First-principles data

Calculations on tricarbonyl(1,3-cyclohexadiene)ruthenium adsorbed on a full inhibitor layer of acetic acid (bound by AcOH → C2H3O2* + ½ H2; 6.7 per nm²) on clean (111) surface of copper (1.48 nm² surface unit cell, gas-phase pressure of 10 Pa) with transition-state theory on rev-vdW-DF2//r2SCAN+rVV10 (remark: not checked against measurements; with estimated vibrations) yield a base-10 logarithm of the equilibrium fractional coverage of the intact adsorbate at 250 °C, without reactions of -11.8.
With transition-state theory on optB88-vdW//r2SCAN+rVV10, we obtain for Mo(CO)6 adsorbed on a full inhibitor layer of acetic acid (bound by AcOH → C2H3O2* + ½ H2; 5.6 per nm²) on bare TiN(100) (1.78 nm² cell, gas at 10 Pa) (remark: not checked against measurements; with estimated vibrations) a base-10 logarithm of the equilibrium fractional coverage of the intact adsorbate at 250 °C, without reactions of -7.4.
Calculations on tricarbonyl(trimethylenemethane)ruthenium adsorbed on a full inhibitor layer of 3-hexyne (bound by hexyne → C6H9* + ½ H2; 3.0 per nm²) on clean (111) surface of platinum (1.67 nm² surface unit cell, gas-phase pressure of 10 Pa) with transition-state theory on optB88-vdW//r2SCAN+rVV10 (remark: not checked against measurements; with estimated vibrations) yield a base-10 logarithm of the equilibrium fractional coverage of the intact adsorbate at 250 °C, without reactions of -7.0.
Calculations on trimethylindium adsorbed on a full inhibitor layer of (dimethylamino)trimethylsilane (bound by SiMe3(NMe2) + H* → SiC3H9* + C2H7N; 2.5 per nm²) on a-HfO₂ (6.7 OH/nm²) (1.19 nm² surface unit cell, gas-phase pressure of 10 Pa) with transition-state theory on rev-vdW-DF2//r2SCAN+rVV10 (remark: not checked against measurements; one patch of a glass that a learned potential made; with estimated vibrations) yield a base-10 logarithm of the equilibrium fractional coverage of the intact adsorbate at 250 °C, without reactions of -13.7.
With transition-state theory on optB88-vdW//r2SCAN+rVV10, we obtain for H2O adsorbed on a full inhibitor layer of butylphosphonic acid (bound by BuPO3H2 + OH* → PC4H10O3* + H2O; 5.4 per nm²) on amorphous Al2O3 with 7.2 OH per nm² (1.11 nm² cell, gas at 10 Pa) (remark: r2SCAN+rVV10 missed its lab check on layers' densities and losses; one patch of a glass that a learned potential made; the reference surface relaxed to a lower form; the slab has a lower form) a base-10 logarithm of the equilibrium fractional coverage of the intact adsorbate at 250 °C, without reactions of -8.7.
With transition-state theory on optB88-vdW//r2SCAN+rVV10, we obtain for bis(ethylcyclopentadienyl)ruthenium adsorbed on a full inhibitor layer of aniline (bound by aniline → C6H6N* + ½ H2; 3.3 per nm²), less one molecule per cell, on clean (101̄0) surface of ruthenium (0.92 nm² surface unit cell, gas-phase pressure of 10 Pa) (remark: not checked against measurements; crowded by its periodic images; its electronic state is in doubt; r2SCAN+rVV10's magnetism here may be an artefact; with estimated vibrations) a base-10 logarithm of the equilibrium fractional coverage of the intact adsorbate at 250 °C, without reactions of -1.5.
With transition-state theory on rev-vdW-DF2//r2SCAN+rVV10, we obtain for MoCl5 adsorbed on a full inhibitor layer of (3-aminopropyl)triethoxysilane (bound by APTES → SiC7H18NO2* + C2H5O*; 1.3 per nm²) on bare W(110) (1.48 nm² cell, gas at 10 Pa) (remark: not checked against measurements; the adsorbed precursor is ionized, so this holds only at about one per cell; the reference layer relaxed to a lower form; with estimated vibrations) a base-10 logarithm of the equilibrium fractional coverage of the intact adsorbate at 400 °C, without reactions of 0.0.
With transition-state theory on optB88-vdW//r2SCAN+rVV10, we obtain for tricarbonyl(trimethylenemethane)ruthenium adsorbed on a full inhibitor layer of aniline (bound by aniline + OH* → C6H6N* + H2O; 3.6 per nm²), less one molecule per cell, on wurtzite-type CoO(0001) surface with a bridging OH coverage of 5.7 nm⁻² (model of the native oxide of Co) (1.40 nm² surface unit cell, gas-phase pressure of 10 Pa) (remark: not checked against measurements; this method nearly closes the oxide's gap; with estimated vibrations) a base-10 logarithm of the equilibrium fractional coverage of the intact adsorbate at 250 °C, without reactions of -6.7.